Calculated properties

| formula | symmetry | functional | result | expt. |
|---|---|---|---|---|
| langasite-type La₃Ga₅ZrO₁₄ | - | DFT (r2SCAN) | D_calc 5.82 g cm⁻³; E_compound − E_competing phases 4 meV per atom; atomisation energy per atom 5.98 eV/atom | - |
| LaFeGe | P1̄ | DFT (r2SCAN) | D_calc 6.63 g cm⁻³; E_compound − E_competing phases 205 meV per atom; atomisation energy per atom 4.58 eV/atom; Fermi-level density of states 0.51 per eV per atom | - |
| AgRhS₂ | R3m | r²SCAN+D4 | D_calc 6.37 g cm⁻³; E_compound − E_competing phases 29 meV per atom | - |
| ZrSnO₄ | Cmmm | r²SCAN+rVV10 | D_calc 6.09 g cm⁻³; E_compound − E_competing phases 47 meV per atom; atomisation energy per atom 6.27 eV/atom | - |
| GdZnIn | P6₃/mmc | DFT (r2SCAN) | D_calc 8.15 g cm⁻³; E_compound − E_competing phases 30 meV per atom; atomisation energy per atom 3.16 eV/atom; Fermi-level density of states 0.43 per eV per atom | - |
| Ba3HfTa4O15 | Pc | r²SCAN+rVV10 | D_calc 8.05 g cm⁻³; E_compound − E_competing phases 7 meV per atom; atomisation energy per atom 7.30 eV/atom | - |
| BaZnGeSe₄ | Ama2 | r²SCAN+rVV10 | D_calc 4.92 g cm⁻³; E_compound − E_competing phases -3 meV per atom; atomisation energy per atom 3.80 eV/atom | density = 4.897 g/cm³ (orthorhombic, from X-ray cell) |
| TiNbFe₄ | P3̄m1 | DFT (r2SCAN) | D_calc 7.45 g cm⁻³; E_compound − E_competing phases 9 meV per atom; atomisation energy per atom 5.08 eV/atom; Fermi-level density of states 0.76 per eV per atom | - |
| Ca₈La₈Co₇CrNb₈O₄₈ | P1 | r²SCAN+U | D_calc 5.69 g cm⁻³; E_compound − E_competing phases 21 meV per atom | - |
| MgTe | F-43m | DFT (r2SCAN) | D_calc 3.73 g cm⁻³; E_compound − E_competing phases -525 meV per atom; atomisation energy per atom 3.05 eV/atom | MgTe (phase not stated): cohesive energy = 132 kcal/mol, or 2.86 eV per atom (four-coordinate structure); MgTe (wurtzite, P63mc): density = 3.85 g/cm³ |
| Fe₃Sn | P6₃/mmc | DFT-PBEsol | D_calc 9.01 g cm⁻³; E_compound − E_competing phases 71 meV per atom; Fermi-level density of states 0.66 per eV per atom | - |
| Sr₃Ga₃N₅ | P1̄ | DFT (r2SCAN) | D_calc 5.34 g cm⁻³; E_compound − E_competing phases -2 meV per atom; atomisation energy per atom 4.21 eV/atom | density = 5.322 g/cm³ (triclinic, X-ray density) |
| CdAl₄P₄Se | R3m | r²SCAN+rVV10 | D_calc 3.24 g cm⁻³; E_compound − E_competing phases 29 meV per atom; atomisation energy per atom 4.02 eV/atom | - |
| ordered Mg₀.₈Cd₀.₂Te | P3m1 | r²SCAN+rVV10 | D_calc 4.18 g cm⁻³; E_compound − E_competing phases 1 meV per atom; atomisation energy per atom 3.04 eV/atom | - |
| Cr₅Te₄Se₄ | C2/m | DFT (r2SCAN) | D_calc 5.93 g cm⁻³; E_compound − E_competing phases 25 meV per atom; atomisation energy per atom 3.43 eV/atom; Fermi-level density of states 0.35 per eV per atom | - |
| Ca₇V₃N₉ | P1̄ | DFT (r2SCAN) | D_calc 3.39 g cm⁻³; atomisation energy per atom 5.12 eV/atom | - |